Calculated properties

cobalt silicide CoSi2 [#225], additional atom of copper, on a Co site, having kicked out the Co atom by PBEsol + defect scattering theory (remark: not checked against measurements; less reliable, as a host atom has left its site) → dρ_0/dc (c → 0) 10.1 μΩ cm per at.%
Al3Ni [Pnma], added Al atom, having taken the site of one Ni, which it pushed off by RPBE + defect scattering theory (remark: not checked against measurements; less reliable, as a host atom has left its site) → direction-averaged residual resistivity per atomic percent in the dilute limit 18.4 μΩ cm per at.%
Al3Nb intermetallic [#139], N_i-V_Al associate, D0_22 phase, vacant Al 4d site by LAK + defect scattering theory (remark: not checked against measurements; only the initial slope, as a whole at.% may add far less) → direction-averaged residual resistivity per atomic percent in the dilute limit 225 μΩ cm per at.%